| Crystal | Space group | System | experiment | Theory | Remark | Result |
|---|---|---|---|---|---|---|
| cubic perovskite LiBaF3 | - | +3% [110]/[001] shear strain | - | optB88-vdW | - | wavenumber of the lowest-lying optical phonon at the Brillouin zone centre (negative if imaginary) 126.7 cm^-1 |
| AsI3 | R-3, rhombohedral | pressurized to 0.5 GPa | - | rev-vdW-DF2 | - | electron effective mass 0.42 m_e |
| wurtzite GaAs | P63mc, hexagonal | - | GaAs (zincblende, F-43m): Debye temperature 345 K (0 K, from elastic constants) | DFT-PBEsol | - | Debye temperature from elastic wave velocities 330.1 K |
| ScGa3C3 | P-6m2, hexagonal | - | - | PET-OMat-S (machine-learned potential) | without LO-TO splitting | highest Γ-point phonon frequency 594 cm^-1 |
| Mn5Si3 | P63/mcm, hexagonal | +3% isotropic strain within the (0001) plane | - | PET-OMat-S (machine-learned potential) | - | strain energy 16.50 meV/atom; direction-averaged in-plane stress σip (positive for tension) 5.874 GPa |
| ordered W0.5Mo0.5Al5 | P312, trigonal | - | - | PET-OMat-S (machine-learned potential) | - | G_VRH 100.8 GPa; polycrystalline Young's modulus (Hill) 244.7 GPa; elastic constant C11 258.4 GPa; elastic constant C12 73.97 GPa; elastic constant C13 81.64 GPa; elastic constant C33 296.5 GPa |
| ordered Cd0.5Zn0.5O | R3m, rhombohedral | +2% isotropic strain within the (0001) plane | - | DFT-PBEsol | - | strain energy 5.154 meV/atom; direction-averaged in-plane stress σip (positive for tension) 3.108 GPa |
| HfSnO4 | P-4m2, tetragonal | - | - | GW (G0W0 from PBE) | - | computed band gap 2.88 eV |
| SnSi2C3 | Cmc21, orthorhombic | - | - | DFT-PBEsol | - | vL (polycrystal) 8.856 km/s; vt (polycrystal) 5.434 km/s; Debye temperature from elastic wave velocities 781.8 K |
| LaScMn2O6 | P-3m1, trigonal | - | - | DFT-PBEsol | - | magnetic moment per atom 0.80 Bohr magnetons per atom |
| In6Te | R-3m, rhombohedral | - | - | MACE-MPA-0 (machine-learned potential) | - | V/N 39.7 Å3/atom |
| Cd5MgS3Se3 | P3m1, trigonal | - | - | DFT-r2SCAN | - | bulk modulus B0 55 GPa |